Calculations on BiGaTeO$_{6}$ (P312) with r²SCAN (remark: without LO-TO splitting) yield a highest zone-center phonon frequency of 705 cm⁻¹.
Calculations on LaFBr2 (P63/mmc) (on the lattice of LaFI2) with PET-MAD-S 1.6+D3(BJ) (machine-learned potential) (remark: without LO-TO splitting) yield a highest zone-center phonon frequency of 274 cm⁻¹.